compound  case  functional  remark  segregation energy from the same defect in bulk NiAl (negative if bound) [eV]
diffusion of the interstitial C along the Σ5 (210)[001] symmetric tilt grain boundary in CsCl-type NiAl  -  RPBE  not checked against measurements  -1.57
diffusion of the Ni self-interstitial along the metastable form of the coincidence interface of NiAl(110) with N-terminated wurtzite AlN(000-1)  8:11 lattice match, 12.4° rotation, strains of 3.7% and -2.7% in AlN  DFT-PBEsol  the same calculation in r2SCAN missed its lab check; an idealized interface; the defect's lowest form includes an antisite, and might come apart; the clean interface may be only metastable  -3.80
diffusion of the Ni vacancy along the coincidence interface of NiAl(110) with Ta-terminated WC-type TaN(0001)  matched at 13:20 surface cells, rotated by 16.1°, TaN strained by 1.5% and -0.6%  RPBE  the same calculation in r2SCAN missed its lab check; an idealized interface; may depend on the cell's width  -0.39
diffusion of the Ni self-interstitial along the coincidence interface of NiAl(110) with bcc Ta(110)  matched at 2:3 surface cells, rotated by 0°, Ta strained by 0.1% and 0.1%  DFT-PBEsol  the same calculation in r2SCAN missed its lab check; an idealized interface  -3.15